DFT results

single Ru adatom on Ga-substituted Mo(110) (Ga in 1/4 of the top layer) by DFT (PBEsol) (remark: the same calculation in r2SCAN+rVV10 missed its lab check on metal adatoms; the added element's arrangement is assumed) → adatom binding energy relative to the free atom (negative = bound) -6.739 eV
isolated Ru adatom on 1 ML pseudomorphic Mo/Ru(0001) by RPBE (remark: the same calculation in r2SCAN+rVV10 missed its lab check on metal adatoms; the added element's arrangement is assumed) → adatom binding energy relative to the free atom (negative = bound) -5.800 eV
Cr_1 on clean TiN(100) by r²SCAN+rVV10 (remark: this method missed its lab check on metal adatoms; the program warned about an electronic state) → adatom binding energy relative to the free atom (negative = bound) -1.271 eV
single Cu adatom on Pb-substituted Co(0001) (Pb in 1/4 of the top layer) by RPBE (remark: the same calculation in r2SCAN+rVV10 missed its lab check on metal adatoms; the added element's arrangement is assumed) → adatom binding energy relative to the free atom (negative = bound) -2.387 eV
Mo adatom on Mo(1 ML)/W(110), pseudomorphic by RPBE (remark: the same calculation in r2SCAN+rVV10 missed its lab check on metal adatoms; the added element's arrangement is assumed) → adatom binding energy relative to the free atom (negative = bound) -4.677 eV
a single Cu adatom on Cu(100) with Pd in a quarter of its top layer by RPBE (remark: the same calculation in r2SCAN+rVV10 missed its lab check on metal adatoms; the added element's arrangement is assumed) → adatom binding energy relative to the free atom (negative = bound) -2.498 eV
single Cu_ad on clean NiSi(010) (standard Pnma setting, b shorter than a and c) by rev-vdW-DF2 (remark: the same calculation in r2SCAN+rVV10 missed its lab check on metal adatoms; the adatom is metastable, as it's lower once it enters or rearranges the surface; the thin slab distorts; the surface is metastable, as it has a lower form) → adatom binding energy relative to the free atom (negative = bound) -3.694 eV
a single Rh adatom on Rh(111) with Cr in a quarter of its top layer by r²SCAN+rVV10 (remark: this method missed its lab check on metal adatoms; the program warned about an electronic state; the added element's arrangement is assumed) → adatom binding energy relative to the free atom (negative = bound) -4.319 eV